Simulation summary

At the DD-PBE0 on HSE06 geometries level, the hydrogen-nitrogen pair (H(i)–N(O)) in α-aluminum(III) oxide (charge +1, spin 1/2, about C1 symmetry, nucleus: Al with 5 O at 1.82 to 2.01 Å and 1 N at 2.18 Å, 2.18 Å from the atom with the most spin) shows a quadrupole coupling eQVzz/h of ²⁷Al of 4.83 MHz and a net spin on the atom (in its Voronoi cell) of 0.005 electrons.
At the DD-PBE0 on HSE06 geometries level, an arsenic atom occupying an aluminum lattice site (As(Al)) in wurtzite aluminium nitride in P63mc, hexagonal (charge -1, spin 1/2, about Cs symmetry, nucleus: Al with 4 N at 1.83 to 1.91 Å, 3.42 Å from the atom with the most spin, mean of 2 alike) (remark: this charge is never the stable one) shows a quadrupole coupling eQVzz/h of ²⁷Al of -6.08 MHz and a net spin on the atom (in its Voronoi cell) of 0.001 electrons.